Al4TiC4 in P-3m1 / LAK / N(E) within ~0.4 eV of E_F: 0.128 states/eV per atom
orthorhombic TiNb3O8 in Immm, no. 71, at 8 GPa / r2SCAN meta-GGA / N(E) within ~0.4 eV of E_F: 0.332 states/eV per atom
TiSiGe in C2/m, -1.2% biaxial strain in the (001) plane / revTPSS / N(E) within ~0.4 eV of E_F: 0.300 states/eV per atom
hexagonal HfZrMo2N4 in P-6m2, no. 187, +2% biaxial strain in the (0001) plane / DFT (PBE) (remark: doubtful: the average over energy may be far from the value at the Fermi level itself, and can even change the other way) / N(E) within ~0.4 eV of E_F: 0.328 states/eV per atom